formula, space group, method, calculated band gap [eV]
Cu₂MoO₅, C2/m, r2SCAN+U, 1.74
HgZnSeS, R3m, HSE06, 1.23